Simulation summary

| formula | space group | system | functional | remark | result |
|---|---|---|---|---|---|
| In₆GaAs₃Sb₄ | Cm | - | r²SCAN | - | unit-cell parameter a 19.40 Å; lattice parameter b 4.463 Å; lattice parameter c 10.89 Å; density 5.574 g/cm3; ⟨dNN⟩ 2.675 Å; β (conventional cell) 111.8 deg |
| TiO | P-62m | In substituting for Ti (6-fold site), 1 in 18 | r²SCAN | - | unit-cell parameter a 4.996 Å; lattice parameter c 2.925 Å; doped-site bond distance d_avg, averaged over the 6 nearest neighbours 2.279 Å; ΔV_atom/V_atom 2.754 % |
| Cd3HgS3Te | Pmm2 | Br substituting for S (site 2 of 3), 1 in 12 | r²SCAN | - | unit-cell parameter a 4.357 Å; lattice parameter b 4.344 Å; lattice parameter c 12.06 Å; doped-site bond distance d_avg, averaged over the 4 nearest neighbours 3.024 Å; ΔV_atom/V_atom 2.880 % |
| Au₂Ag | I4/mmm | Li atom occupying an Ag lattice site, site fraction 1/9 | r²SCAN | - | unit-cell parameter a 2.871 Å; lattice parameter c 12.59 Å; doped-site bond distance d_avg, averaged over the 12 nearest neighbours 2.864 Å; ΔV_atom/V_atom -0.673 % |
| Na₂CrMoO₄ | P2/m | - | r²SCAN | doubtful | unit-cell parameter a 5.308 Å; lattice parameter b 2.970 Å; lattice parameter c 5.668 Å |
| AlB3P3As | Pm | Se substituting for As, 1 in 8 | r²SCAN | - | unit-cell parameter a 5.675 Å; lattice parameter b 3.381 Å; lattice parameter c 5.977 Å; doped-site bond distance d_avg, averaged over the 4 nearest neighbours 2.214 Å; ΔV_atom/V_atom 0.103 % |
| BiInO3 | Pnma | Ge substituting for Bi, 1 in 8 | r²SCAN | - | unit-cell parameter a 6.031 Å; lattice parameter b 8.115 Å; lattice parameter c 5.562 Å; doped-site bond distance d_avg, averaged over the 3 nearest neighbours 1.832 Å; ΔV_atom/V_atom -0.933 % |
| Sn₃Se₃S | - | free-standing 2D crystal | GGA-PBEsol | - | unit-cell parameter a 3.842 Å; lattice parameter b 10.87 Å; distance between the outermost atomic planes 7.222 Å |
| FePd7 | Fm-3m | Ru substituting for Fe, 1 in 4 | r²SCAN | - | unit-cell parameter a 7.789 Å; doped-site bond distance d_avg, averaged over the 12 nearest neighbours 2.772 Å; ΔV_atom/V_atom 0.537 % |
| Ti₃Co₂Al₃ | P-62m | - | r²SCAN | - | unit-cell parameter a 6.735 Å; lattice parameter c 2.948 Å; density 4.911 g/cm3; ⟨dNN⟩ 2.552 Å; shortest interatomic distance 2.496 Å |
| Sc₅Ag₄Zn | P4/mmm | - | r²SCAN | - | unit-cell parameter a 3.404 Å; lattice parameter c 16.95 Å; density 6.100 g/cm3; ⟨dNN⟩ 2.935 Å; shortest interatomic distance 2.898 Å |
| Sr₂Sc₂O₅ | C2/m | - | HSE | - | unit-cell parameter a 11.53 Å; lattice parameter b 4.126 Å; lattice parameter c 6.095 Å; density 4.300 g/cm3; ⟨dNN⟩ 2.109 Å; β (conventional cell) 113.2 deg |